compound & symmetry & system & expt. & method & remark & result \\
\hline
Sb$_{4}$(AsO$_{4}$)$_{3}$(PO$_{4}$) & P2$_{1}$/m & - & - & DFT (r2SCAN) & - & mean electron mass 1.57 m_e \\
Li$_{3}$TmCuO$_{4}$ & Pmm2 & - & - & DFT (r2SCAN) & 4f moments left out & net moment 0.0 μB/atom \\
NaLiSn$_{2}$Sb$_{2}$ & P$\bar{3}$m1 & - & - & DFT (r2SCAN) & - & net moment 0.0 μB/atom \\
Ti$_{4}$Ag$_{7}$Ga$_{5}$ & P4/mmm & - & - & r²SCAN+rVV10 & - & highest plasma frequency of any direction 5.10 eV; difference between the highest and the lowest plasma frequency 1.68 eV \\
WOSCl$_{6}$ & P1 & - & - & r²SCAN+rVV10 & - & density 3.38 g/cm³; cohesive energy 3.50 eV/atom \\
theta-TaN & P-6m2 & - & TaN (hexagonal): formation enthalpy -251 kJ/mol (298 K) & DFT (r2SCAN) & - & energy of formation -1.3 eV/atom \\
PtSiS & Pbca & - & - & GW (G₀W₀@r²SCAN) & - & calculated band gap 1.8 eV \\
Zr$_{2}$P$_{3}$S & P4mm & - & - & r²SCAN+rVV10 & - & energy of formation -1.3 eV/atom \\
Li2BeGe & P63/mmc & - & - & PBEsol with the coupling to phonons & - & Sommerfeld coefficient γ 1.11 mJ/(mol K²) \\
LiCu$_{4}$In & F$\bar{4}$3m & - & - & DFT (r2SCAN) & - & phonon-limited resistivity at 300 K 9 μΩ cm \\
PbSb$_{2}$Te$_{4}$ & P$\bar{3}$m1 & - & - & r²SCAN+rVV10 & - & lowest optical vibration at Γ 30 cm⁻¹; highest vibration at Γ, with the longitudinal shift 170 cm⁻¹; mean frequency of the polar vibrations 61 cm⁻¹ \\
Ag3B6O10I & R3m & - & - & DFT (r2SCAN) & - & density 4.63 g/cm³; energy above competing phases 32 meV/atom; cohesive energy 5.75 eV/atom \\
ZnAl$_{2}$SiP$_{4}$ & Pmn2$_{1}$ & - & - & HSE06 with spin-orbit coupling & - & calculated band gap 2.2 eV \\
Zr$_{5}$Pb$_{3}$S & P6$_{3}$/mcm & - & - & DFT (r2SCAN) & - & volume 22 Å³/atom \\
antiperovskite Sc$_{3}$SnC & - & - & - & anisotropic Eliashberg theory in PBEsol & - & superconducting temperature by anisotropic Eliashberg theory 0.0 K \\
Rb$_{3}$AuPb$_{4}$ & Imm2 & - & - & r²SCAN with spin-orbit coupling & - & share of the conduction edge's spins on one axis in r2SCAN 100 %; spin splitting at the conduction edge in r2SCAN 109 meV; share of the valence edge's spins on one axis in r2SCAN 99 %; spin splitting at the valence edge in r2SCAN 190 meV; Rashba coefficient of the conduction edge in r2SCAN 0.78 eV Å \\
Pt$_{4}$CuAl$_{7}$ & P$\bar{4}$3m & - & - & r²SCAN, from the optical spectrum & - & plasma energy of the free electrons 6.13 eV \\
Cs$_{2}$MgZnCl$_{6}$ & Fm$\bar{3}$m & - & - & hybrid DFT (HSE06) & - & calculated band gap 4.0 eV \\
WO$_{3}$ & I4$_{1}$md & - & WO3 (P21/c): density 7.16 g/cm³ (crystalline, approximate), cohesive energy 2439.8 kJ/mol (atomisation enthalpy at 298 K) & DFT (r2SCAN) & - & density 5.62 g/cm³; energy above competing phases 36 meV/atom; cohesive energy 6.40 eV/atom \\
K2ZnO2 & Cmc21 & - & K2ZnO2 (Ibam): density 3.36 g/cm³ (single crystal, directly measured, not X-ray) & DFT (r2SCAN) & - & density 2.32 g/cm³; cohesive energy 3.15 eV/atom \\
LiReO$_{4}$ & I4$_{1}$/a & - & - & DFT (r2SCAN) & - & electronic permittivity 3.03; lowest optical vibration 65 cm⁻¹; highest vibration at Γ, with the longitudinal shift 993 cm⁻¹; frequency of Li in step with its own copies 224 cm⁻¹ \\
InIrSe & Pmn21 & - & - & DFT (PBE) & - & calculated least direct gap 0.58 eV \\
CuBe$_{2}$BS$_{4}$ & I$\bar{4}$ & temperature: 300, bands: hse06, carriers: holes, doping: 19 & - & derived from HSE06 and from r²SCAN's bands fitted to HSE06's (with spin-orbit coupling) & - & calculated band gap with spin-orbit coupling 3.04 eV \\
K$_{2}$NbO$_{3}$(OH) & Pc & - & - & hybrid DFT (HSE06) & - & calculated band gap 3.3 eV \\
Sc$_{3}$Ir$_{3}$GeP$_{2}$ & P$\bar{6}$2m & - & - & DFT (r2SCAN) & - & density 10.06 g/cm³; energy above competing phases -49 meV/atom; cohesive energy 6.16 eV/atom; states at Fermi level 0.34 per eV per atom \\
L12 TaRh$_{3}$ & - & - & - & DFT (r2SCAN) & - & net moment 0.0 μB/atom \\
BC2N & Pmm2 & - & - & r²SCAN+D4 & - & density-of-states mass of the electrons 0.51 mₑ; electrons' least distance to the next band, among the states near their edge 1.98 eV; electron mass in the lightest direction 0.32 mₑ; electron mass in the heaviest direction 1.16 mₑ; electrons' distance to the next band at their edge 2.03 eV; density-of-states mass of the holes 0.69 mₑ \\
AcGaAlH & P3m1 & temperature: 300, bands: hse06, carriers: holes, doping: 19 & - & phonons at Γ and the response to a field (r²SCAN) & - & static permittivity, as AMSET was given it 34.7; polar phonon's effective energy 29 meV \\
Li$_{3}$TbBi$_{2}$ & P$\bar{3}$m1 & - & - & DFT (r2SCAN) & 4f moments left out & net moment 0.0 μB/atom \\
K$_{2}$O$_{2}$ & Immm & - & - & hybrid DFT (HSE06) & - & calculated least direct gap 4.06 eV \\
2H-SiC & P6$_{3}$mc & - & SiC (cubic, F-43m): smallest direct gap 6.0 eV (300 K) & G₀W₀@r²SCAN & - & least direct gap by G0W0 from r2SCAN 5.40 eV; excess of the least direct gap over the band gap by G0W0 from r2SCAN 1.89 eV \\
La$_{2}$C$_{2}$Cl & C2/m & - & - & DFT (r2SCAN) & - & volume 21 Å³/atom \\